Computed values

Compound & Symmetry & Case & Method & Remark & Result \\
\hline
Ni6FeCo5 & Immm & - & PBEsol+DMFT & - & largest local d moment surviving at long times in the paramagnet 2.441 Bohr magnetons; max. instantaneous d moment 2.687 Bohr magnetons \\
Cr2Se3 & P-31c & - & PBEsol+DMFT & - & largest local d moment surviving at long times in the paramagnet 3.272 Bohr magnetons; max. instantaneous d moment 3.501 Bohr magnetons \\
MgV2P2O10 & C2/m & - & PBEsol+DMFT & - & largest local d moment surviving at long times in the paramagnet 1.033 Bohr magnetons; max. instantaneous d moment 1.588 Bohr magnetons \\
CoPd7 & Fm-3m & on the lattice of CoFe7 & PBEsol+DMFT & - & largest local d moment surviving at long times in the paramagnet 1.815 Bohr magnetons; max. instantaneous d moment 1.958 Bohr magnetons \\
MnNi6Al & P4/mmm & - & PBEsol+DMFT & - & largest local d moment surviving at long times in the paramagnet 3.400 Bohr magnetons; max. instantaneous d moment 3.598 Bohr magnetons \\
HfNi5As & P4/mmm & - & PBEsol+DMFT & - & largest local d moment surviving at long times in the paramagnet 0.043 Bohr magnetons; max. instantaneous d moment 1.019 Bohr magnetons; quasiparticle mass enhancement 1/Z 1.264 \\
MnPd6Au2 & C2/m & - & PBEsol+DMFT & - & largest local d moment surviving at long times in the paramagnet 4.128 Bohr magnetons; max. instantaneous d moment 4.204 Bohr magnetons \\
Sc2Ni2S7 & Fd-3m & - & PBEsol+DMFT & - & largest local d moment surviving at long times in the paramagnet 0.069 Bohr magnetons; max. instantaneous d moment 0.977 Bohr magnetons; quasiparticle mass enhancement 1/Z 1.080 \\
ZrV2WN2 & I-4m2 & - & PBEsol+DMFT & - & largest local d moment surviving at long times in the paramagnet 0.213 Bohr magnetons; max. instantaneous d moment 1.850 Bohr magnetons; quasiparticle mass enhancement 1/Z 1.198 \\
TaV2WTe8 & Imm2 & - & PBEsol+DMFT & - & largest local d moment surviving at long times in the paramagnet 0.887 Bohr magnetons; max. instantaneous d moment 2.070 Bohr magnetons; quasiparticle mass enhancement 1/Z 1.659 \\
Fe2Ir5 & Immm & - & PBEsol+DMFT & not the ground state & largest local d moment surviving at long times in the paramagnet 1.115 Bohr magnetons; max. instantaneous d moment 2.124 Bohr magnetons; quasiparticle mass enhancement 1/Z 1.812 \\
MgMnRu2 & R-3m & +1.5% biaxial strain in the (0001) plane & PBEsol+DMFT & - & largest local d moment surviving at long times in the paramagnet 2.789 Bohr magnetons; max. instantaneous d moment 3.155 Bohr magnetons \\
Sc4PdCo3 & R-3m & - & PBEsol+DMFT & - & largest local d moment surviving at long times in the paramagnet 0.285 Bohr magnetons; max. instantaneous d moment 1.425 Bohr magnetons; quasiparticle mass enhancement 1/Z 1.395 \\
Nb4C5 & I4/m & - & PBEsol+DMFT & - & largest local d moment surviving at long times in the paramagnet 0.028 Bohr magnetons; max. instantaneous d moment 1.630 Bohr magnetons; quasiparticle mass enhancement 1/Z 1.027 \\
Y2FeAl4Ge2 & I4/mmm & - & PBEsol+DMFT & - & largest local d moment surviving at long times in the paramagnet 0.230 Bohr magnetons; max. instantaneous d moment 1.622 Bohr magnetons; quasiparticle mass enhancement 1/Z 1.139 \\
BaRhSi & P2_13 & -3% biaxial strain in the (110) plane & PBEsol+DMFT & - & largest local d moment surviving at long times in the paramagnet 0.054 Bohr magnetons; max. instantaneous d moment 1.062 Bohr magnetons; quasiparticle mass enhancement 1/Z 1.033 \\